compound & symmetry & functional & computed bandgap [eV] & experimental value \\
\hline
N$_5$P$_3$ & Pnnm & HSE06 hybrid DFT & 3.4 & N5P3 (amorphous): optical gap = 5.1 eV (film, approximate value) \\
Cd$_3$KLiLu$_3$Mn$_2$S$_{13}$Tl$_3$Zn & P3m1 & HSE06 hybrid DFT & 2.2 & - \\
Cr$_2$In$_2$O$_7$ & Cc & r2SCAN meta-GGA & 0.6 & - \\
Li$_6$Mn$_2$N$_2$OS & P4mm & HSE06 hybrid DFT & 2.3 & - \\
ordered Mg$_{0.25}$Cd$_{0.25}$Zn$_{0.5}$O & I$\bar{4}$2m & HSE06 hybrid DFT & 2.5 & - \\
Ag$_{15}$CrCs$_{48}$Te$_{16}$ & I4mm & r2SCAN meta-GGA & 0.9 & - \\
As$_2$CaO$_6$ & R3 & TASK & 3.9 & - \\
Sr2InAlO5 & P21/c & r2SCAN meta-GGA & 3.1 & - \\
Sr2VO4F & Pbca & r2SCAN meta-GGA & 4.0 & - \\
Li5Ca3GeN5 & P1 & HSE06 hybrid DFT & 2.9 & - \\
Cu$_3$La$_4$MoO$_{12}$ & P2$_1$/m & r²SCAN+U & 1.5 & - \\
AlLiO$_2$ & Pmmn & HSE06 hybrid DFT & 7.1 & - \\
Al$_2$N$_{10}$ & R$\bar{3}$m & GW (G0W0@HSE06) & 5.2 & - \\
O$_6$SrTa$_3$ & Immm & r²SCANh & 0.2 & - \\
Fe2UO6 & P-31m & HSE06 hybrid DFT & 3.0 & - \\
Br$_8$GeSb & P$\bar{1}$ & r²SCAN+rVV10 & 1.0 & - \\